Calculated properties

We ran r²SCAN on Al9Pd2La3 (#71) and found that its atomic volume is 20.4 A^3/atom.
When Cu2K2Br7 (#12) is calculated with r²SCAN+rVV10, the ΔHf is -0.89 eV atom⁻¹.
When Ag3In2Ga2 (C2/m) is calculated with r²SCAN, the avg. Bader vol. (Ag) is 20.0 Å³, the avg. Bader vol. (In) is 21.7 Å³ and the avg. Bader vol. (Ga) is 18.8 Å³.
When Ga3Ir2Ti3 (#189) is calculated with r²SCAN, the hyperbolic window width is 0.00 eV and the mean interband ε″ (800–2500 nm) is 54.
When Tm3HoRb4Se8 (#166) is calculated with r²SCAN+rVV10 shifted to the HSE06 gap, the refractive index perpendicular to the c axis at 589 nm is 2.45 and the refractive index nc at 589 nm is 2.31.
When Ti4Ir5In (P4/mmm) is calculated with r²SCAN, the ΔHf is -0.76 eV atom⁻¹.
When Rh3TaTi4 (#123) is calculated with r²SCAN, the λ_dip (reflectance) is 520 nm and the R_min at the reflectivity dip is 46 %.
When ordered Sc2Ga0.5Al0.5N (#187) is calculated with r²SCAN, the principal component of the electric field gradient at the gallium site is -18.6 ×10²¹ V/m², the η of the EFG at Ga is 0.00, the Ga quadrupolar coupling constant CQ (absolute value) is 77.0 MHz, the highest pure quadrupole resonance frequency of gallium is 38.5 MHz, the principal component of the electric field gradient at the aluminum site is -5.50 ×10²¹ V/m² and the η of the EFG at Al is 0.00.
When C36H34N2NiO6 (#2) is calculated with r²SCAN+rVV10 shifted to the HSE06 gap, the refractive index n at 26° from [010] (λ = 589 nm) is 1.67, the refractive index (589 nm, 53° from c) is 1.94 and the refractive index (589 nm, 38° from c) is 2.21.
We ran r²SCAN on V3Fe (Pm-3n) and found that its largest magnetic moment from the spin density integrated over an atomic sphere is 1.62 μ_B.
When Ca2YAgTe4 (P2/m) is calculated with r²SCAN+rVV10, the ΔHf is -1.44 eV atom⁻¹.
We ran r²SCAN on RhLaCN (#129) and found that its plasma energy is 4.32 eV, its √⟨v_F²⟩ is 5.67 ×10⁵ m/s, its λ × ρ0 is 15.6 ×10⁻¹⁶ Ω m², its ħω_p,min is 4.26 eV, its maximum plasma energy ħω_p is 4.34 eV and its product of resistivity and electron mean free path along the most favourable axis is 15.3 ×10⁻¹⁶ Ω m².
When CoMoTa2 (#123) is calculated with r²SCAN, the Ta 5d PDOS at EF (states/eV/Ta atom) is 0.54, the Mo 4d PDOS at EF (states/eV/Mo atom) is 0.43 and the Co 3d PDOS at EF (states/eV/Co atom) is 0.25.
When Ag15In4Ga (P4/mmm) is calculated with r²SCAN, the resistivity × MFP, worst axis is 11.6 ×10⁻¹⁶ Ω m².
When Sn4RhS8 (#166) is calculated with r²SCAN, the μ_Rh is 0.35 μ_B.
When KBaHg4 (Imm2) is calculated with r²SCAN, the atomic volume is 31.2 A^3/atom.
We ran r²SCAN shifted to the HSE06 gap on K2TlGaO4 (I-4) and found that its refractive index perpendicular to the c axis at 589 nm is 1.99 and its refractive index nc at 589 nm is 1.94.
When Ba4SiAs4 (#218) is calculated with r²SCAN+rVV10, the electron effective mass mn* (density of states) is 2.5 m_0, the Nc at room temperature is 1e+20 cm⁻³, the energy offset of the second conduction band from the first is 0.00 eV, the mh is 1.6 m_0, the m*_DOS,h is 6.5 m_0 and the Nv at room temperature is 4.2e+20 cm⁻³.
When BiCa4SbO (#107) is calculated with r²SCAN+rVV10, the energy separation ΔE to the next valence band is 0.00 eV.
We ran r²SCAN on Co3Mn2Ge (#164) and found that its G-modulus is 115 GPa, its E-modulus is 292 GPa, its negative ratio of transverse to axial strain is 0.27, its volumetric mass density is 8.66 g/cm³, its B is 208 GPa and its universal elastic anisotropy (AU) is 0.65.
We ran r²SCAN on Ga2Zn5Ti4 (#10) and found that its Ti 3d PDOS at EF (states/eV/Ti atom) is 0.97, its Zn 3d PDOS at EF (states/eV/Zn atom) is 0.013, its Ga 4s PDOS at EF (states/eV/Ga atom) is 0.020 and its Ga 4p PDOS at EF (states/eV/Ga atom) is 0.18.
We ran r²SCAN on Ce2AsON (#156) and found that its O quadrupolar coupling constant CQ (absolute value) is 0.557 MHz, its highest pure quadrupole resonance frequency of oxygen is 0.167 MHz, its principal component of the electric field gradient at the nitrogen site is -0.70 ×10²¹ V/m², its η of the EFG at N is 0.00, its N quadrupolar coupling constant CQ (absolute value) is 0.348 MHz and its highest pure quadrupole resonance frequency of nitrogen is 0.261 MHz.
When NbCrScO6 (#163) is calculated with HSE06, the calculated direct gap Eg^dir is 2.22 eV.
When TcAgKCl6 (#163) is calculated with r²SCAN+rVV10 shifted to the HSE06 gap, the refractive index perpendicular to the c axis at 589 nm is 2.08 and the refractive index nc at 589 nm is 1.93.